* InGaPAs (R3m), (0001) in-plane biaxial strain of +2.4%: PBE+D3(BJ) (remark: without LO-TO splitting) top zone-centre optical mode 311 cm-1
* Li6CSe (R-3m): SevenNet-l3i5 (machine-learned potential) lowest q = 0 optical phonon frequency ν_opt (minus sign if imaginary) 96.06 cm-1
* monoclinic Cr3Se4 (C2/m), +1% uniaxial strain along [010]: PBE magnetic moment 1.43 Bohr magnetons per atom
* InAlO3 (R32): optB88-vdW enthalpy of formation -2.59 eV/atom
* TiTaRuCo (P4mm): PBEsol magnetic moment 0.37 Bohr magnetons per atom
* HfZr2TiO8 (R3m): PBEsol enthalpy of formation -3.38 eV/atom
* Fe2CoPt (Pmmm): PET-OMat-S (machine-learned potential) (remark: doubtful: it relaxed to a cell whose proportions differ from the given one's by over 8%) lowest q = 0 optical phonon frequency ν_opt (minus sign if imaginary) 122.6 cm-1
* Mg4Al6O12S (I-43m): SevenNet-l3i5+D3(BJ) (machine-learned potential) (remark: without LO-TO splitting) top zone-centre optical mode 818 cm-1
* TiWO5 (Pmc21): LDA effective mass of electrons 0.92 mₑ
* rock-salt NbN, lattice fixed to that of ZrN: PBE electronic DOS in a window of about ±0.2 eV centered on the Fermi energy 0.530 states/eV per atom, ⟨vF⟩ 7.567 10⁵ m/s
* SbBN2 (P-6m2): LDA lowest q = 0 optical phonon frequency ν_opt (minus sign if imaginary) -226.4 cm-1
* NiCuAl2 (P4/mmm): PBEsol Debye temperature (elastic) 486.7 K